First-principles data

## Ba2Ga3Al4Ge (No. 115)
HSE03 results
electronic density of states near the Fermi level (within about 0.2 eV): 0.185 states/eV per atom